Computed values

Within r²SCAN with spin–orbit coupling, TiGeO4 (P21/c) is found to have a valence-band spin splitting of 0.00 meV, a VB spin-splitting coefficient α of 0.00 eV Å, a conduction-band spin splitting Δc of 0.00 meV and a coefficient α of the linear-in-k spin splitting in the conduction band of 0.00 eV Å.

Within r2SCAN, Ti2Ni2RhIrAl2 (P-4m2) is found to have a Ti-site Vzz of 0.82 ×10²¹ V/m², an electric field gradient asymmetry η at the titanium nucleus of 0.89, a Ti quadrupolar coupling magnitude of 4.92 MHz, a frequency of the uppermost Ti NQR line of 0.963 MHz, a Rh-site Vzz of -0.48 ×10²¹ V/m² and an electric field gradient asymmetry η at the rhodium nucleus of 0.69.

Within r²SCAN+rVV10, CrZr3Se8 (R-3m) is found to have a N_3d(EF) of Cr in states/(eV·Cr atom) of 0.43, a N_4d(EF) of Zr in states/(eV·Zr atom) of 0.092 and a N_4p(EF) of Se in states/(eV·Se atom) of 0.46.

Within r²SCAN+rVV10, ZrGeTeSe3 (Cmc21) is found to have a Zr 4d electron count per atom (filled states) of 2.9, a Ge 4s electron count per atom (filled states) of 1.6, a VBM-referenced center of mass of the occupied Ge 4s partial DOS of -8.13 eV, a Ge 4p electron count per atom (filled states) of 2.4, a Te 5s electron count per atom (filled states) of 1.8 and a VBM-referenced center of mass of the occupied Te 5s partial DOS of -10.94 eV.

SrCa2Cu2 (P4/mbm) was studied in r2SCAN, where its formation energy per atom equals 0.00 eV/atom.

Within r2SCAN, lanthanum disilicide (P6/mmm) is found to have a CIELAB lightness of 82, an a* (CIELAB colour) of -1, a CIELAB b* (+ yellow, − blue) of 5 and a colour coordinate C* (CIELAB) of 5.

Within r2SCAN, IrSnBi (F-43m) is found to have a mean Bader charge on iridium atoms of -1.12 e, a mean Bader charge on tin atoms of 0.63 e and a mean Bader charge on bismuth atoms of 0.49 e.

Within r2SCAN, Ti5Mn4Ru (P4/mmm) is found to have an interband contribution to ε2 at 0.5 eV of 53, an interband contribution to ε2 at 0.75 eV of 42, an interband contribution to ε2 at 1 eV of 32, an interband contribution to ε2 at 1.25 eV of 23, an interband contribution to ε2 at 1.5 eV of 20 and an interband contribution to ε2 at 2 eV of 18.

FeAs2O (Pmc21) was studied in r²SCAN+rVV10, where its electron effective mass me* along the a direction equals 0.32 m₀, its me*[010] equals 0.57 m₀ and its electron effective mass along [001] equals 0.86 m₀.

YCu2Ge (Cmcm) was studied in r2SCAN, where its reflectance at a wavelength of 450 nm equals 50 %, its reflectance at a wavelength of 550 nm equals 51 %, its reflectance at a wavelength of 633 nm equals 51 % and its reflectance at a wavelength of 650 nm equals 51 %.

RaSr2CoO5 (I4/mcm) was studied in HSE06, where its highest Co on-site moment magnitude within atom-centered spheres equals 3.04 Bohr magnetons and its highest O on-site moment magnitude within atom-centered spheres equals 0.37 Bohr magnetons.

Within r²SCAN+U, Na2TiO2F (C2/m) is found to have an atomic volume of 11.3 Å^3/atom.

Within r²SCAN+rVV10, Sr2CeI6 (C2/m) is found to have a plasma frequency of 0.47 eV, an RMS Fermi velocity of 0.86 ×10⁵ m/s, a bulk resistivity × electron mean free path of 251 ×10⁻¹⁶ Ω m², a minimum unscreened plasma frequency of 0.23 eV, a maximum plasma frequency of 0.66 eV and an electrical resistivity times electron mean free path (ρ·λ) for transport along the best axis of 129 ×10⁻¹⁶ Ω m².

MoAl5 (P321) was studied in r2SCAN, where its Mo 4d electron count per atom (filled states) equals 5.8, its occupied Mo 4d band center relative to the Fermi level equals -2.33 eV, its Al 3p electron count per atom (filled states) equals 2.1 and its occupied Al 3p band center relative to the Fermi level equals -4.50 eV.

beta1-NdMg3 was studied in r2SCAN (remark: metallic, and in good metals electrons carry most of the heat), where its electronic heat conductivity λe at 300 K by the Wiedemann–Franz–Lorenz law equals 38 W m-1 K-1, its bulk modulus divided by modulus of rigidity equals 1.35, its longitudinal sound velocity equals 4.77 km/s, its vt equals 2.91 km/s, its Debye-averaged speed of sound equals 3.21 km/s, its θD equals 326 K and its minimum lattice contribution to the thermal conductivity equals 0.68 W m-1 K-1.

EuPdIn (P-62m) was studied in r2SCAN (remark: metallic, and in good metals electrons carry most of the heat), where its bulk modulus divided by modulus of rigidity equals 2.57, its longitudinal sound velocity equals 3.43 km/s, its vt equals 1.74 km/s, its Debye-averaged speed of sound equals 1.95 km/s, its θD equals 202 K and its minimum lattice contribution to the thermal conductivity equals 0.47 W m-1 K-1.

NaMnAm3Ti3O12 (P1) was studied in r²SCAN+U, where its nearest-neighbour Ti–O distance equals 1.84 angstrom, its nearest-neighbour Mn–O distance equals 2.07 angstrom, its nearest-neighbour Am–O distance equals 2.29 angstrom and its nearest-neighbour Na–O distance equals 2.32 angstrom.

Mg2ZrZn6 (P6/mmm) was studied in r2SCAN, where its Zr 4d electron count per atom (filled states) equals 3.8, its occupied Zr 4d band center relative to the Fermi level equals -1.76 eV, its Zn 3d electron count per atom (filled states) equals 10 and its occupied Zn 3d band center relative to the Fermi level equals -7.53 eV.

Within r²SCAN+rVV10, C6H18Cl2N6Pt (P21/c) is found to have a hole mass 7° off [101] of 4.6 m₀.

UAuSi (P-6m2) was studied in r2SCAN, where its reflectance at a wavelength of 450 nm equals 43 %, its reflectance at a wavelength of 550 nm equals 46 %, its reflectance at a wavelength of 633 nm equals 50 % and its reflectance at a wavelength of 650 nm equals 50 %.

K2In3GaI6 (C2/m) was studied in r²SCAN+rVV10, where its atomic volume equals 40.7 Å^3/atom.

YRhPdGe2 (P4/nmm) was studied in r2SCAN, where its interband contribution to ε2 at 3 eV equals 10 and its interband contribution to ε2 at 5 eV equals 8.0.

Within r²SCAN+U+rVV10, Tl2CoI4 (P21/m) is found to have an absolute local spin moment on Co including SOC of 2.56 Bohr magnetons.

Within r2SCAN, Ca2Ag4In3 (Cmce) is found to have an atomic volume of 22.9 Å^3/atom.